Calculated properties

Pt2Zn4AlSi (P-6m2), (11-20) surface, 8.4 Å film by BLYP -> density of states within about 0.2 eV of the Fermi energy 0.226 states/eV per atom
Sc2ZnAl3 (P63/mmc), (10-10) surface, 9.2 Å film by HISS -> density of states within about 0.2 eV of the Fermi energy 0.537 states/eV per atom
tetragonal Ni3GeSe4 (I-42m), (100) facet, 8.1 Å thick by r2SCAN meta-GGA -> density of states within about 0.2 eV of the Fermi energy 0.682 states/eV per atom
AlB2-type HfB2 (P6/mmm), (10-11) facet, 6.4 Å thick by r2SCAN meta-GGA -> density of states within about 0.2 eV of the Fermi energy 0.263 states/eV per atom
orthorhombic ScPd (Cmcm) by HSEsol -> density of states within about 0.2 eV of the Fermi energy 0.547 states/eV per atom, mean Fermi speed 5.109 10⁵ m/s
rhombohedral CuFeSb (R3m), (11-20) facet, 8.1 Å thick by DFT (PBEsol) -> density of states within about 0.2 eV of the Fermi energy 0.643 states/eV per atom, spin polarization near the Fermi level -21.08 %, largest local magnetic moment (spin contribution) 2.849 μB
monoclinic Y5SiSe5 (C2/m), (100) facet, 18.2 Å thick by MS-B86bl -> density of states within about 0.2 eV of the Fermi energy 0.290 states/eV per atom
TiPt (Pnma), (001) surface, 10.9 Å film by TM -> density of states within about 0.2 eV of the Fermi energy 0.860 states/eV per atom
rhombohedral PtFeO2 (R-3m), (11-20) facet, 8.3 Å thick by r²SCAN+rVV10 -> density of states within about 0.2 eV of the Fermi energy 0.506 states/eV per atom, spin polarization near the Fermi level 16.62 %, largest local magnetic moment (spin contribution) 3.941 μB
tetragonal Hf8Si (I4/mmm) by v2-sregTM -> density of states within about 0.2 eV of the Fermi energy 0.933 states/eV per atom
tetragonal MgZn2Al2 (I4/mmm), (100) facet, 9.7 Å thick by HSEsol (remark: doubtful) -> density of states within about 0.2 eV of the Fermi energy 0.313 states/eV per atom
RuRh3 (P63/mmc), (0001) surface, 8.6 Å film by r²SCAN+SOC -> density of states within about 0.2 eV of the Fermi energy 1.470 states/eV per atom